With r²SCAN+rVV10, we obtain for the etch step *ReBr2 + *Br → ReBr3(g) (the Re is an adatom, and takes Br from the terrace) on Re(0001) with 1.0×10¹⁴ cm⁻² Br adsorbed on the terrace (1.05 nm² cell) (remark: not checked against measurements; the initial surface has a lower form) an energy change of the surface reaction up to the adsorbed products, without desorption of 1.13 eV and a ΔE$_{rxn}$ with the product adsorbed in its lowest-energy form found of 0.88 eV.

With ωB97X-D3(BJ), we obtain for gaseous TaCl4(OPh)⁺ (doublet, cation of: tetrachloro(phenoxo)tantalum) a Ta partial atomic charge (Hirshfeld) of 0.68 e, a least positive Hirshfeld partial charge among the chlorine atoms of -0.06 e, a highest q$_{Hirshfeld}$ among the Cl atoms of -0.02 e, a Hirshfeld charge on the phenoxo ligand of 0.50 e, a spin population (Hirshfeld) of the tantalum atom of 0.01 and a lowest Hirshfeld spin population (N$_{α}$ − N$_{β}$) on one Cl atom of 0.00.

With HSE06 ΔSCF, we obtain for a Si atom (bonded to 3 Si at 2.35 to 2.49 Å; 2.0 Å from the defect's centre; 7.8 Å into the Si from the interface) at a Si vacancy (charge 0; 8.8 Å into the Si from the interface) in a stack of SiO$_{2}$/Si(001) (model 3) (remark: atoms' shifts narrowly missed their lab check; one small model of the interface; the frozen core made Si's shifts 12% too large in test molecules; not converged with the cell's size) an E$_{B}$(Si 2p, with defect) − E$_{B}$(Si 2p, same atom without defect) of 0.07 eV.

With r²SCAN on r²SCAN+rVV10 geometries, we obtain for the reaction Si-O + H2O → Si-OH + H-O of one molecule with one Si-O bond in normal-density SiO$_{2}$ continuous random network generated by bond switching (at one 1.62 Å bond picked as typical, with the attacked Si bonded to 4 O, and the leaving O to 2 Si at an angle of 157° to the bond) (remark: the same calculation in r2SCAN+rVV10 missed its lab check on reaction energies; the glass is a bond-switching model) an E(product) − E(empty glass) − E(free molecule) of 0.70 eV.

With B2GP-PLYP-D3(BJ)//ωB97X-D3(BJ), we obtain for O⁻ formation by electron impact on gas-phase ClNO$_{2}$ (ion-pair channel, with ClNO⁺ left as a weakly bound complex) (remark: not checked against measurements) a thermodynamic energy threshold E$_{thr}$ at 0 K of 12.05 eV.

With r²SCAN + T-matrix and Boltzmann transport, we obtain for B replacing Zn in sphalerite zinc(II) selenide (charge +1, no free-carrier scattering, 1e20 defects/cm³) (remark: this method missed its lab check on dopants that give free carriers) a LTC at room temperature with the defect modelled solely by its mass difference ΔM of 16.3 W m-1 K-1.

With RPBE ΔSCF on r²SCAN+rVV10 geometries, we obtain for a surface Ni atom (bonded to H and 4 Si, and to Si of the adsorbate; 0.2 Å above the adsorbate-free surface's top heavy atom) beside intact adsorbed SiH3(NiPr2) on bare NiSi(010), in the setting Pnma, whose b is the shortest axis (coverage 0.89 per nm²) (remark: its lab check passed, but had no case like this; the thin slab distorts; the surface is metastable, as it has a lower form) a ΔE$_{B}$(Ni 2p3/2) relative to the substrate line of 0.10 eV.

With r²SCAN+rVV10, we obtain for La-substituted wurtzite Al$_{0.67}$Sc$_{0.33}$N (12.5% cation-site substitution) (stress-free, one quasi-random Al26Sc16La6N48 cell, uniform polarization reversal through the layered hexagonal structure) a mean anion shift relative to the cation sublattice of 1.053 Å and an effective anion charge averaged over the switching path of -3.02 e.

Calculations on $\mathrm{F_{i}}$ diffusion in copper [Fm$\bar{3}$m] with r2SCAN (remark: not checked against measurements) yield an E$_{m}$ (3D diffusion, without ZPE) of 0.21 eV and an activation barrier for 3D migration including zero-point vibrational energy of 0.21 eV.

With r2SCAN, we obtain for an O atom (neighbours Ga at 1.89 Å (which has 3 O), Ga at 1.93 Å (4 O), Ga at 2.09 Å (5 O), In at 2.35 Å (6 O); 3.69 Å from the defect) at an O vacancy holding one H (charge 0; as H on metal; the missing O was bonded to 2 Ga; nearest metals Ga at 1.6 Å, Ga at 1.9 Å, Ga at 2.6 Å, In at 3.2 Å and Ga at 3.5 Å) in amorphous ternary oxide containing indium and gallium in a mole ratio of 1 to 2 (remark: a learned potential made the glass; it may ionize in a larger cell; this form is never the stable one in HSE06) a s-channel spin population in the atom's projector augmented-wave sphere of 0.007 electrons and a p-orbital spin population in the atom's PAW sphere of 0.050 electrons.

With r2SCAN, we obtain for an O atom (bonded to 1 In and 3 Zn; 3.55 Å from the defect) at interstitial H (charge +1; as a hydroxyl; nearest metals Zn at 2.4 Å, Zn at 2.6 Å, Zn at 2.9 Å, In at 2.9 Å and In at 3.4 Å) in amorphous oxide with a metal composition of In:Ga:Zn = 1:1:2 (remark: not checked against measurements; a learned potential made the glass; without the cell's charged background, about 0.2 eV higher per unit of positive charge; with the core hole its sign may differ) an O 1s binding energy shift in the initial-state approximation, relative to the O mean in the pristine film of -0.06 eV and an initial-state O 1s core-level shift (CLS) from the same atom's binding energy in the pristine structure of 0.06 eV.

Calculations on CH$_{3}$NH* → CH$_{3}$* + NH* on Si-terminated RhSi(011) (MnP-type, b < a < c) with rev-vdW-DF2 (remark: not checked against measurements) yield a reaction energy with each species adsorbed separately of 0.50 eV.

With LAK + Boltzmann transport with a constant mean free path, we obtain for KCu4S3 [P4/mmm] (r2SCAN structure) (remark: the same calculation in r2SCAN missed its lab check; so anisotropic that a polycrystal's value can lie far from the mean) an effective carrier density derived from the magnitude of the averaged Hall coefficient at 295 K of 0.632 ×10²² cm⁻³ and a Hall-effect mobility at 295 K per nm of carrier mean free path of 3.34 cm² V⁻¹ s⁻¹.

Calculations on boron segregated at the Ru(0001)∥O-terminated α-quartz SiO$_{2}$(0001) coincidence interface (substituting for Ru 0.8 Å from the interface plane, towards the SiO2, one solute atom per 0.82 nm², matched at 13:4 surface cells, rotated by 13.9°, SiO2 strained by -0.9% and -0.9%) with r2SCAN (remark: not checked against measurements; an idealized interface, with no sites tried inside the SiO2; the solute relaxes over 1 Å off that site) yield an E$_{seg}$ vs. interstitial solute in bulk Ru (E$_{seg}$ < 0: segregation favored) of -1.81 eV.

Calculations on the band of the O-H stretch of weakly hydrogen-bonded OH bonded to Sn (6 modes per cell) on hydroxylated rutile SnO2(110), with 4.7 terminal OH and 4.7 bridging OH per nm² (1.3 nm² cell) with rev-vdW-DF2 (remark: such values missed their lab check in r2SCAN+rVV10) yield a mean harmonic wavenumber weighted by IR intensity of 3565 cm⁻¹.

With r2SCAN, we obtain for diffusion of the Al self-interstitial along the coincidence interface of RuAl(110) with Ta-terminated WC-type TaN(0001) (matched at 6:10 surface cells, rotated by 24.7°, TaN strained by 1.6% and -0.5%) (remark: this method missed its lab check; an idealized interface; the defect's lowest form includes an antisite, and might come apart) a segregation energy referenced to the identical defect in bulk RuAl (negative values favor segregation) of -1.18 eV.

With r²SCAN + a Boltzmann size-effect model, we obtain for AlB2-type vanadium diboride [P6/mmm] ((10-10) top surface, current in that plane and perpendicular to [-12-10], single crystal with fully diffuse surfaces) (remark: not checked against measurements; its bulk resistivity comes from a calculation that missed its lab check) a film resistivity ρ at t = 5 nm, T = 295 K of 11.9 μΩ cm, a film resistivity ρ at t = 10 nm, T = 295 K of 9.21 μΩ cm and a film resistivity ρ at t = 20 nm, T = 295 K of 7.73 μΩ cm.

Calculations on the reaction O-Zr(NMe2)3* + O3 → O-Zr(NMe2)2(NMeCH2-OOOH)* (oxidant's insertion; following O-H* + Zr(NMe2)4 → O-Zr(NMe2)3* + HNMe2; the grafted Zr is bonded to two O of the surface) on hydroxylated m-ZrO$_{2}$($\bar{1}$11) (4.5 bridging OH nm⁻²) (1.33 nm² cell) with RPBE//r²SCAN+rVV10 (remark: not checked against measurements; an electron probably moves on adsorption; the surface has already gained unpaired spins) yield an adsorption energy of the reactant before it reacts (negative values mean binding) of -0.62 eV.

Calculations on the reaction Ni(PF3)2* → Ni(PF3)* + PF3* on Si-terminated NiSi2(111) with RPBE//rev-vdW-DF2 (remark: this method puts whole depositions too far uphill) yield a reaction energy with each species adsorbed separately of -0.13 eV.

With PBEsol + defect scattering theory, we obtain for Al replacing Si in cobalt monosilicide [P2$_{1}$3] (remark: not checked against measurements; only the initial slope, as a whole at.% may add far less; may not be converged with the cell's size) a dρ_0/dc (c → 0) of 49.4 μΩ cm per at.%.

Calculations on Co replacing Al in zinc-blende aluminum arsenide [F$\bar{4}$3m] (charge -1, 3 unpaired electrons, no free-carrier scattering, 1e20 defects/cm³) with HSE06 (partly with r²SCAN force constants) + T-matrix and Boltzmann transport (remark: the same calculation in r2SCAN missed its lab check on dopants that give free carriers; the defect's scattering is probably a little low; leaves out scattering by the defect's spin or reorientation) yield a LTC at room temperature with the defect modelled solely by changes in interatomic force constants of 75.9 W m-1 K-1.

With ωB97X-D3(BJ), we obtain for gaseous HfCp2(OMe)⁺ (singlet, cation of: bis(cyclopentadienyl)(methoxo)hafnium) a minimum Hf–C distance between central atom and ligand of 2.463 Å, a center-to-ligand d$_{max}$(Hf–C) of 2.506 Å, a d(Hf–O) of 1.898 Å, an angle at Hf between the Cp ring centers of 133 degrees, a minimum Cp–Hf–O angle of 113 degrees and a largest Cp(centroid)–Hf–O angle of 114 degrees.

With transition-state theory on r²SCAN+rVV10, we obtain for the reaction Si-Si + HF → Si-F + H-Si of one molecule with one Si-Si bond in Si-rich hydrogenated amorphous silicon nitride (a-SiN:H, 13 at.% H, Si$_{52}$N$_{56}$H$_{16}$ supercell) (at one 2.41 Å bond picked as typical, with the attacked Si bonded to 1 H, 2 N and 1 Si, and the leaving Si to 3 N and 1 Si at angles of 107°, 110° and 111° to the bond) (remark: not checked against measurements; the glass is a bond-switching model; other bonds change too; no tunnelling or back reaction) a log10 prefactor (s⁻¹, incl. ZPE term, 25 °C) of 14.2, a log10 of the reaction rate constant k in s⁻¹ at 400 °C, starting from the molecular precursor state beside the bond of 1.8, a log₁₀ of the pseudo-first-order rate constant per bond in s⁻¹, in equilibrium with gas at 1 bar and 400 °C of -4.9, a log10 prefactor (s⁻¹, incl. ZPE term, 400 °C) of 13.5, a log10 of the reaction rate constant k in s⁻¹ at 900 °C, starting from the molecular precursor state beside the bond of 6.7 and a log₁₀ of the pseudo-first-order rate constant per bond in s⁻¹, in equilibrium with gas at 1 bar and 900 °C of -0.3.

Calculations on Fe on Al's site in wurtzite AlN [P63mc] (charge -1, 4 unpaired electrons) with HSE06 (partly with r²SCAN force constants) + T-matrix (remark: not checked against measurements; the defect's scattering is probably a little low; a weak resonance can come from the cell's size; leaves out scattering by the defect's spin or reorientation) yield a resonance frequency for phonon scattering of 2.6 THz.

With HSE06, we obtain for a Ga-on-As antisite defect in CuAu-I ordered In$_{0.5}$Ga$_{0.5}$As (an ordered alloy, in its lowest form at each charge) (remark: not checked against measurements) a V$_{rel}$ (q = -1, E$_{F}$ = VBM) of 4.1 Å3, a ΔV$_{rel}$ (q = -1, E$_{F}$ = E$_{C}$) of -12.5 Å3, a gradient of formation energy against tensile biaxial strain, (001) plane, charge -1, p-type limit (E$_{F}$ at VBM) of 57 meV/%, a min. dE_f/dε over orientations (uniaxial stress ∥ [100], tetragonal cell, tensile ε > 0, q = -1, E$_{F}$ = E$_{VBM}$) of -9 meV/% and a strain coefficient of the formation energy (tension positive) for uniaxial loading along [100] of the tetragonal cell with free lateral relaxation, most positive over orientations, charge -1, Fermi level at E$_{V}$ of 65 meV/%.

With rev-vdW-DF2, we obtain for MoCp(CO)2(NO) adsorbed on Mo(111) (remark: this method missed its lab check on binding energies) a Gibbs adsorption energy within the harmonic approximation at 200 °C and 10 Pa of -3.98 eV, a Gibbs adsorption energy within the harmonic approximation at 300 °C and 10 Pa of -3.64 eV and a Gibbs adsorption energy within the harmonic approximation at 400 °C and 10 Pa of -3.31 eV.

With r²SCAN with HSE06 band edges + a hydrogenic model with r²SCAN's band mass, we obtain for Mg at an interstitial site in 3C-silicon carbide (remark: a lower state may be missing) a (+2/+1) defect level above the top of the valence band of 2.06 eV, a (+2/+1) defect level below the bottom of the conduction band of 0.17 eV, a (+1/0) defect level above the top of the valence band of 2.19 eV and a (+1/0) defect level below the bottom of the conduction band of 0.04 eV.

Calculations on Cu replacing Zn in zinc telluride [F$\bar{4}$3m] (in the growth that favours it most, with chemical potentials relative to the elements of -0.14 eV for Cu and -1.07 eV for Zn) with r²SCAN+rVV10 with HSE06 band edges (remark: not checked against measurements) yield a formation energy in the 0 charge state with the Fermi level at the valence band maximum of 0.72 eV, a formation energy in the -1 charge state with the Fermi level at the valence band maximum of 0.96 eV and a formation energy ΔE$_{f}$ with the Fermi level at the center of the bandgap of -0.20 eV.

With r²SCAN+rVV10, we obtain for a Cl atom (in Cl2Hf; bonded to Hf, and to Hf of the surface) of the adsorbed product of the step O-H* + O-HfCl3* → (O)2HfCl2* + HCl (earlier: HfCl4 binds at O-H and loses Cl as HCl) on hydroxylated m-HfO$_{2}$($\bar{1}$11) slab with 2.3 singly coordinated and 2.3 bridge-bonded OH groups per nm² of surface (coverage 0.76 per nm²) (remark: the product may have lower forms) a chlorine–hafnium bond length of 2.39 Å, an adsorbate–substrate bond distance d(Cl–Hf) of 3.11 Å and a height above the topmost non-hydrogen atom of the adsorbate-free surface of 1.4 Å.

With HISS, we obtain for an N dangling bond (backed by three Ga) with added H near the interface of Al2SiO5 on GaN(0001) (1.2 Å into the GaN from interface 2, the N face, (000-1), of GaN against Al2SiO5) (remark: one site in one model; a lower structure may be missing; not checked against measurements) an energy required to remove the H atom to a free neutral atom at fixed defect charge +1 of 4.88 eV, an energy required to remove the H atom to a free neutral atom at fixed defect charge 0 of 4.89 eV, a H binding energy E$_{b}$ (free-atom reference, E$_{F}$ at the GaN VBM, positive = bound) of 5.24 eV, a binding energy with respect to free atomic hydrogen for a mid-gap Fermi level in GaN (positive means favourable) of 4.89 eV and a binding energy with respect to free atomic hydrogen for a Fermi level at the GaN conduction-band edge (positive means favourable) of 2.92 eV.

Calculations on the reaction [C3H7O]* + Ru(EtCp)2 → EtCp* + [C3H7O]Ru(EtCp) (Ru(EtCp)2 = bis(ethylcyclopentadienyl)ruthenium) at a full inhibitor layer of isopropanol (bound by iPrOH → C3H7O* + ½ H2; 3.8 per nm²) on bare Ru(0001) slab (1.57 nm² cell, gas at 10 Pa) with transition-state theory on optB88-vdW//r²SCAN+rVV10 (remark: not checked against measurements; from a constrained structure, not a true saddle; the products lie above the transition state; the separated products may be too high; the top may be a constrained point on the way into the layer; with estimated vibrations) yield a log10(r$_{net}$ / s⁻¹) per site at 150 °C, competing reactions neglected of -20.0, a log10(r$_{net}$ / s⁻¹) per site at 250 °C, competing reactions neglected of -15.5 and a log10(r$_{net}$ / s⁻¹) per site at 350 °C, competing reactions neglected of -12.6.

With r²SCAN+rVV10, we obtain for wurtzite GaN with Ca on 16.7% of the cation sites and Si on 16.7% of the cation sites ((0001) film at +2% biaxial strain, one quasi-random Ga32Ca8Si8N48 cell) (remark: the same calculation in HSE06 missed its lab check) a calculated energy gap (counting any defect levels) of 1.7 eV.